Calculated properties

[RPBE//rev-vdW-DF2] CH3NH(ads) → CH3(ads) + NH(ads) on Mo(110) (remark: not checked against measurements): energy of reaction with all species adsorbed separately = -1.13 eV
[DD-RSH-CAM] rhombohedral YOF (#166), substitutional phosphorus impurity at the fluorine site (PF) (remark: an unsure finite-size correction; the host's gap may be too wide): E(+6/+4) - E_VBM = 3.81 eV, E_CBM - E(+6/+4) = 4.71 eV
[HSE06-D3(BJ)//r2SCAN+rVV10] Si(100)-(2×1) surface with every surface dimer terminated by one Br per atom, etch step (*Si)2SiBr2 → the surface without it + SiBr2(g) (SiBr2 leaving; once the site has reacted with 1 HBr), simulation cell with a 1.18 nm² cross-section parallel to the surface (remark: r2SCAN+rVV10 missed its lab check on barriers; includes the strain of a crowded layer): activation energy Ea = 1.96 eV, energy barrier of the back reaction from the adsorbed products = 0.08 eV, largest cumulative energy rise from any state to a later one on the reaction and desorption pathway = 2.72 eV
[scalar-relativistic MP2] an isolated pair of neutral Ar and Ni atoms, lowest electronic state found, head-on collision, by centre-of-mass energy (remark: not checked against measurements): turning-point distance for a collision energy of 30 eV = 1.153 Å, turning-point distance for a collision energy of 100 eV = 0.898 Å, turning-point distance for a collision energy of 300 eV = 0.693 Å, turning-point distance for a collision energy of 1000 eV = 0.4947 Å, turning-point distance for a collision energy of 3000 eV = 0.3299 Å
[a collision-limit estimate on ωB97M-V//PBE0-D3(BJ)] gas-phase reaction Ru(acac)2(cod) → Ru(acac)(cod) + acac, acac: acetylacetonato, cod: 1,5-cyclooctadiene (remark: not checked against measurements): log10 of the upper-bound first-order rate constant (s⁻¹) in the high-pressure limit at 200 °C = -9.9, log10 of the upper-bound first-order rate constant (s⁻¹) in the high-pressure limit at 300 °C = -4.2, log10 of the upper-bound first-order rate constant (s⁻¹) in the high-pressure limit at 400 °C = -0.3
[HSE06 hybrid DFT] AlSb, substitutional nitrogen impurity at the antimony site (NSb) (remark: a charge may not be stable; spin-orbit coupling matters here, and is left out): E(-1/-2) - E_VBM = 1.62 eV, E_CBM - E(-1/-2) = 0.13 eV
[PBEsol on r2SCAN geometries] extra Li atom in organosilicate glass (SiCOH) with one methyl group to three Si, q = +1, EF = Eg/2 above the VBM, average of the lowest-energy sites of all cells (remark: not checked against measurements; the glass is a bond-switching model): solution energy referenced to bulk Li = -1.41 eV, solution energy relative to a free Li atom = -3.09 eV
[DD-r2SCAN] ZnO, oxygen vacancy adjacent to the oxygen vacancy (VO–VO), overall spin moment 1 μB when the defect charge is +1, 0 μB when it is 0 (remark: one charge is never the lowest (negative U); the pair isn't bound at some charges): mass-weighted structural difference ΔQ = (Σ mi ΔR_i²)^½ between charge states +1 and 0 = 5.32 amu^½ Å, max. atomic displacement, +1/0 = 0.32 Å